{"compound": "TlSnGaF6", "space_group": "P3", "system": "Sb on the Sn site (Sb_Sn), 1 in every 6 substituted", "method": "HSE06 hybrid DFT", "remark": "doubtful: the run may have ended in a false, metastable or unconverged electronic or spin state", "calculated widest gap near the Fermi level [eV]": 3.829, "calculated gap between filled and empty levels [eV]": 0.000}